formula & system & method & remark & energy with respect to bulk rutile (P42/mnm) and gas-phase NH3 at 0 K [meV per cation] & energy of the parent bulk crystal relative to bulk rutile (P42/mnm) [meV per cation] \\
\hline
a free-standing (001) film of 6 cation layers cut from brookite (Pbca) TiO2 & indexed on a 9.2 × 5.4 × 5.1 Å cell, with 1 NH3 taken up on each face per 50 Å² cell & one-shot HSE06 on r2SCAN+rVV10 orbitals and geometries & not checked against measurements; these methods wrongly put other TiO2 phases below rutile & 150.4 & -42.7 \\